Computed values

## triclinic KBi4Cu3W8O32 in P-1, No. 2, (013)-oriented surface
DFT (r2SCAN) results
surface energy σ: 0.43 J/m2